Calculated properties

With r2SCAN meta-GGA, we obtain for Co1 Si2 (Fm3̄m) an unrelaxed bulk modulus (homogeneous strain, fixed internal coordinates) of 198 GPa.
With PBE0-D3(BJ)//ωB97X-D3(BJ), we obtain for the gas-phase ion-pair formation e⁻ + Co(CO)2(NO)(py) → Co(CO)2(py)⁺ + NO⁻ + e⁻ (py: pyridine) (remark: not checked against measurements) a thermochemical threshold at 0 K of 7.37 eV.
Calculations on the surface reaction Al(N(CH₃)₂)3(ads) + NiCl₂(ads) → Al(N(CH₃)₂)3Cl(ads) + NiCl(ads) on Al-terminated NiAl(100) with r2SCAN+rVV10//rev-vdW-DF2 (remark: the same calculation in rev-vdW-DF2 missed its lab check; close to its periodic image, so may depend on the cell's size) yield a ΔE‡ from the separately adsorbed reactants of 0.98 eV.
With r2SCAN meta-GGA, we obtain for interstitial Ni in amorphous GeSe (net charge +2, mean of per-cell minimum-energy sites) (remark: this method missed its lab check; a learned potential made the glass) a nearest-neighbor distance of Ni of 2.30 angstrom.
With r2SCAN ΔSCF, we obtain for an O–Si defect pair (OP–SiIn) in cubic InP (F4̄3m) (charge +2, atom: O with 1 Si at 1.63 Å and 1 In at 2.26 Å, part of the defect) (remark: such values missed their lab check; one k-point can split like atoms by about 0.3 eV) a ΔEB(O 1s) relative to O_P (q = +1) of 0.21 eV, an initial-state O 1s binding-energy shift with respect to the O_P defect with charge +1 of -0.68 eV and a final-state screening term in ΔEB(O 1s) relative to O_P(q = +1) of 0.89 eV.
Calculations on polar orthorhombic (Pca21) Hf0.5Zr0.5O2 with Sr on 3.12% of the cation sites and compensating vacancies on 1.56% of the O sites ((001) film at -1% biaxial strain, one quasi-random Zr16Hf15SrO63 cell, uniform polarization reversal with the polar and spacer layers swapping roles) with r2SCAN+rVV10 yield an average anion displacement relative to the cations of 0.551 angstrom and an effective charge of an anion over its travel of -2.00 e.
With LAK on r2SCAN geometries, we obtain for an O atom (bonded to 3 In; 3.38 Å from the defect) at an O vacancy with one H 3.8 Å away (charge -1; as H on metal; the missing O was bonded to 1 Ga and 2 Zn; the metals nearest to the vacant site are In at 1.6 Å, In at 1.8 Å, Zn at 1.9 Å, Zn at 3.5 Å and In at 3.6 Å) in a-InGaZnO (In:Ga:Zn = 5:1:3) (remark: such values missed their lab check; a learned potential made the glass; it may ionize in a larger cell; metals trap two of the electrons, and in HSE06 such forms are almost never as stable as charge +1) a ¹⁷O QCC (C_Q) of 3.80 MHz.
Calculations on a surface Rh atom (bonded to H and 9 Rh; level with the adsorbate-free surface's top heavy atom) beside the adsorbed product of the step SiH2Cl* → SiH2* + Cl* (earlier: SiH2Cl2 dissociates at its bond to Cl) on bare Rh(111) (coverage 1.01 per nm²) with RPBE ΔSCF on r2SCAN+rVV10 geometries (remark: its lab check passed, but had no case like this; the product may have lower forms) yield a BE(Rh 3d5/2) relative to the Fermi edge with single-line experimental calibration of 306.65 eV and a XPS chemical shift of Rh 3d5/2 from the substrate component of -0.57 eV.
Calculations on thermal ALD Co on Co(0001) substrates, precursor Co(EtCp)2 with O₂ as first and NH₃ as second coreactant (doses: 10 Pa for 2 s then 100 Pa for 10 s then 100 Pa for 10 s, with 5 s purges) with a mean-field microkinetic model on rev-vdW-DF2 (worse than guessing on published processes) (remark: this model missed its lab check; may miss an oxide, with no Hubbard U; the model has no sink for the precursor's carbon, so any that stays limits growth; saturation is unsure, as dense layers rebuild the surface; no growth of Co, with solid Co3O4 favoured; that may be false, as this functional puts deposition too far uphill) yield a net growth per cycle (GPC) of Co at 100 °C of 0.00 atoms/nm² and a net growth per cycle (GPC) of Co at 200 °C of 0.00 atoms/nm².
Calculations on the band of the bend of OH bonded to Al (the higher in wavenumber of 2 such; one mode per cell) at the reacting site before the step Al-O-H* + Hf(NMe2)4 → Al-O-Hf(NMe2)3* + HNMe2 (earlier: AlMe3 monomer binds at O-H and loses Me as CH4, then H2O replaces the grafted group's Me with OH, releasing CH4 (twice)) on α-cristobalite SiO₂(101) surface with 4.9 single silanol groups per nm² (cell area 1.6 nm²) with DFT (PBEsol) (remark: not checked against measurements; less sure, as it couples to atoms that were held; rough, from few k-points) yield an IR band intensity per simulation cell (sum over both field directions parallel to the surface) of 240 km/mol.
With r2SCAN+rVV10, we obtain for the reaction Si-O + H2S → Si-SH + H-O of one molecule with one Si-O bond in amorphous SiO2 with one OH group to six Si (modelled as Si36O75H6) (at one 1.63 Å bond picked for a low transition state, with the attacked Si bonded to 4 O, and the leaving O to 2 Si at an angle of 136° to the bond) (remark: barely checked against measurements; the glass is a bond-switching model; probably about 0.2 eV too low, to judge by coupled cluster on molecules) a relative TS energy ΔETS (w.r.t. the gas-phase reactant and guest-free glass) of 0.95 eV and an Ea (from the molecule's lowest state next to the bond) of 1.38 eV.
Calculations on a Zn interstitial defect (Znᵢ) in α-Ga₂O₃ (in the q = +2 charge state) with DFT (PBEsol) yield an on-site force constant of Zn along the softest direction of 10.5 eV/Å², an intermediate principal value of the onsite force-constant tensor Φii of the zinc atom of 10.5 eV/Å² and a Zn self-force constant along the stiffest principal axis of 21.4 eV/Å².
With rev-vdW-DF2 on r2SCAN+rVV10 geometries, we obtain for one Cl2 molecule in GeS₂ in non-crystalline form (deepest energy well in a single cell, centered 3.68 Å from the closest atom of the undisturbed matrix, with a closest contact of 2.65 Å between Cl and S) (remark: not checked against measurements; a learned potential made the glass; for the intact gas, which may also react with the glass) a solution energy E_sol (gas-phase reference, negative = bound) of -0.84 eV.
With RPBE//r2SCAN+rVV10, we obtain for the removal of one surface atom as Ag(g) on clean Ag(111) surface after uptake of 6.9 H atoms/nm² (0.86 nm² surface cell) (remark: not checked against measurements; an upper bound) a removal energy at the easiest site found, with any ligands taken from the surface of 2.46 eV.
With rev-vdW-DF2//r2SCAN+rVV10, we obtain for the reaction SiCl3* → SiCl2* + Cl* (further dissociation; following Si2Cl6 → SiCl3* + SiCl3*; the grafted Si is bonded to one O of the surface; SiCl3 = trichlorosilyl) on unpassivated monoclinic ZrO₂(1̄11) surface (1.33 nm² surface cell) (remark: not checked against measurements) a ΔE_rxn of -0.07 eV and an energy of reaction to the product, lowest-energy site found of -0.26 eV.
Calculations on Al(CH₃)₃Cl_ads → Al(CH₃)₃_ads + Cl_ads on aluminum-terminated theta-phase CuAl₂(001) with harmonic transition-state theory on RPBE//rev-vdW-DF2 yield a log10(kf/s⁻¹) at 200 °C of 4.2.
With PBEsol ΔSCF on r2SCAN+rVV10 geometries, we obtain for a surface Zn atom (bonded to O and 2 F, and to 2 F of the adsorbate; 2.6 Å below the adsorbate-free surface's top heavy atom) beside intact adsorbed MoF6 on fluorinated hexagonal (wurtzite) ZnO(101̄0) with a surface F density of 11.9 nm⁻² (coverage 0.75 × 10¹⁴ cm⁻²) (remark: its lab check passed, but had no case like this; the surface is metastable, as it has a lower form; partly dissociated, with a bond stretched by over 18%; its calibration, in a metal, may not carry over; at best metastable, as a reacted form is lower; a bond of the surface opens) a Zn 2p3/2 binding energy (referenced to the vacuum level of the adsorbate-free surface, calibrated to one measured line) of 1028.72 eV.
With r2SCAN meta-GGA, we obtain for the recoil ejection of H from the surface of hydroxylated m-HfO₂(001) (7.6 bridging OH nm⁻²) (PKA: outermost H with 1 H–O bond to the surface, direction: outward normal, cell: 1.06 nm², temperature: 0 K) a pre-recoil H–O bond distance between the kicked species and the surface of 0.96 angstrom, a Bader charge on the kicked H atom before the kick of 0.66 e and an average Bader charge on the bonded O neighbours prior to recoil of -1.33 e.
Calculations on a Ni-for-Al substitution (NiAl) in Al1 C1 Ta2 (P6₃/mmc) with r2SCAN meta-GGA yield a magnetic moment on the Ni atom of 0 μ_B, a relaxation volume of -1.5 Å^3, a nearest Ni–Al separation of 2.70 angstrom and a nearest Ni–Ta separation of 2.78 angstrom.
Calculations on gaseous BMe2(acac)⁺ (doublet, cation of: (acetylacetonato)dimethylborane) with ωB97X-D3(BJ) yield a maximum Hirshfeld spin population on a single CH3 ligand of 0.70 and a Hirshfeld fragment spin population of acac of 0.13.
Calculations on O interstitial in amorphous InGaZnO₄ (cooling rate 3 K/ps) (at a site where it rests at charge 0 as a peroxide ion, with O bonded to Ga at 2.01 Å, In at 2.19 Å, In at 2.30 Å, and O bonded to Zn at 1.96 Å, In at 2.42 Å) with DD-PBE0 (remark: a learned potential made the glass; not checked against measurements, and a related check on crystals missed; one site in one model) yield a (2−/0) level's depth below the conduction band minimum of 1.28 eV and a (2−/0) level relative to the valence band maximum of 2.30 eV.
Calculations on near-interface H interstitial in GeO₂/Ge(110) (7.7 Å on the Ge side of interface 1, coordinated by 2 Ge at charge +1 and by 1 Ge at charge -1) with r2SCAN meta-GGA (remark: one site in one model; its depth differs with its charge; the same calculation in HSE06 missed its lab check) yield a defect effective U parameter centered on charge state 0 of -0.49 eV.
Calculations on a recoiling Ga atom in GaP (F-43m) (bonded to 4 P, 144-atom cell at 0 K, kicked along [1 1 0.17], 28° from pointing at a bonded neighbour, on a line that passes 0.5 Å from the Ga atom 3.8 Å ahead, one trajectory after a recoil of 35.7 eV) with r2SCAN molecular dynamics yield a PKA displacement at t = 652.97 fs of 2.26 angstrom, a PKA displacement at t = 976.46 fs of 0.66 angstrom and a PKA displacement at t = 1466.91 fs of 0.33 angstrom.
With r2SCAN on r2SCAN+rVV10 geometries, we obtain for a surface O atom (bonded to 3 Al, and to Hf of the adsorbate; 1.8 Å below the adsorbate-free surface's top heavy atom) beside intact adsorbed Hf(OEt)4 on am-Al₂O₃ with a surface OH concentration of 7.2 per nm² (coverage 0.45 × 10¹⁴ cm⁻²) (remark: one small patch, and a learned potential made the glass; the surface is metastable, as it has a lower form; a bond of the surface opens) a Q_Bader of O (ground state) of -1.62 e and a Q_Bader of O (final state, incl. core-hole charge) of -0.94 e.